Simulation summary

| Formula | Space group | Method | Result |
|---|---|---|---|
| Cs3USe4 (cesium uranium selenide) | P2/c, monoclinic | r2SCAN+rVV10 | effective electron mass in the c direction 21 m0 |
| C30H24CoN4O14 | P-1, triclinic | r2SCAN+rVV10 | electron mass 15° off the ab-plane normal 0.97 m0; m_e* at 19° from b 3.7 m0; conduction-band effective mass at 15° from the a axis 9.9 m0 |